Calculated properties

Q: What does SCAN give for a neutral missing Ge atom (site 2 of 3) in ordered Ge₀.₃₇₅Si₀.₆₂₅ (No. 156) (silicon-rich, 32 atoms/cell) (remark: doubtful: it includes the strain energy of another functional's geometry)?
A: The ΔEf is 3.97 eV.

Task: estimate the SevenNet-l3i5 (machine-learned potential) result for a neutral Li interstitial in In2GeSiO7 (Cm) (33-atom cell, from the pure elements).
Answer: ΔEf -1.23 eV

Q: What does MACE-MPA-0 (machine-learned potential) give for a neutral missing Cu atom in Ni₄AgCuSn₂ (No. 166) (32-atom cell, μi = μi(pure element))?
A: The ΔEf is 0.87 eV.

Task: estimate the PBE result for a neutral missing Al atom (site 1 of 3) in ordered In₀.₅Al₁.₅O₃ (No. 146) (40-atom cell, μi = μi(pure element)).
Answer: ΔEf 11.21 eV